DFT results

DFT (r2SCAN) run on NaLuP2S6 [P-1], (011) surface, ending in S over Na finished: isotropic part of the surface stress tensor (positive for tension) = 0.1 N/m
r2SCAN+rVV10 run on BS2 [P21/c], (10-1) surface, ending in S (out of BS) over 2 S, B (out of BS), S, B, B, S and BS finished: isotropic part of the surface stress tensor (positive for tension) = 0.0 N/m